Within DFT (r2SCAN), O-site Si (Si_O) in ordered Hf0.5Zr0.5O2 [P-1] (chemically ordered alloy, 2i lattice site, neighbour shell of 1 Hf, 2 Zr and 1 O with mean radius 2.20 Å) is found to have a displacement of the Si atom from the lattice site (charge +6) of 1.61 Å.